Simulation summary

When Pt$_{2}$NiSn (P4/mmm, tetragonal) is calculated with r²SCAN, the elastic constant C$_{13}$ is 166.7 GPa, the elastic constant C$_{33}$ is 303.7 GPa, the elastic constant C$_{44}$ is 78.57 GPa, the Poisson's ratio from the Hill-averaged bulk and shear moduli is 0.335, the polycrystalline longitudinal sound velocity is 4.509 km/s and the S-wave velocity of the polycrystalline material is 2.245 km/s. We ran GGA-PBEsol on BaSrCa4P2As2 (I4mm) and found that its ΔH$_{f}$ is -0.98 eV per atom. We ran vdW-DF-cx on Ca2ScMoO6 (C2/m) (remark: doubtful: it includes the strain energy of another functional's geometry) and found that its ΔH$_{f}$ is -3.09 eV per atom. We ran r²SCAN+D3(BJ)-ATM on C6H4BClF3NO2 (C2/c) and found that its electron band mass is 6.21 m0.